First-principles data

When 10^20 cm⁻³ Al-doped 4H-SiC from growth at 2200 °C and anion share 1 is calculated with VASP (PBEsol), the common logarithm of the number of holes per cubic centimeter is 19.40, the acceptor ionization energy E_A is 0.160 eV, the base-10 logarithm of the compensating charge per cubic centimeter is 15.8 and the dopant supersaturation is -0.695 eV. When potassium-doped SnSe with a dopant concentration of 10^20.3 cm⁻³, grown at 600 °C and anion share 1 is calculated with our DFT code (r²SCAN), the common logarithm of the number of holes per cubic centimeter is 20.39, the acceptor ionization energy E_A is 0.00177 eV, the base-10 logarithm of the compensating charge per cubic centimeter is 16.37, the log10 dopant solubility [cm^-3] is 19.03 and the dopant supersaturation is 0.268 eV. When niobium-doped WS2 with a dopant concentration of 10^20.4 cm⁻³, grown at 1000 °C and anion share 0.85 is calculated with HSE06 defect energies with mass action, the common logarithm of the number of holes per cubic centimeter is 20.40 and the dopant supersaturation is -0.139 eV.